[LDA] Hf₃Rh₃SiGe₂ (space group P-6, no. 174) (remark: doubtful: it includes the strain energy of another functional's geometry): energy of mixing from HfRhGe and HfRhSi in the P-62m structure = 1.370 meV/atom